Calculated properties

Task: estimate the PBEsol ΔSCF on r²SCAN+rVV10 geometries result for a surface Al atom (bonded to 5 O, and to O of the adsorbate; 1.9 Å below the adsorbate-free surface's top heavy atom) beside intact adsorbed tBuOH on amorphous Al2O3 with 7.2 OH per nm² (coverage 0.90 per nm²) (remark: one small patch, and a learned potential made the glass; the surface is metastable, as it has a lower form; its calibration, in a metal, may not carry over).
Answer: Al 2p3/2 core-level binding energy (CLBE, from the surface's pre-adsorption vacuum level, aligned to one measured peak) 79.68 eV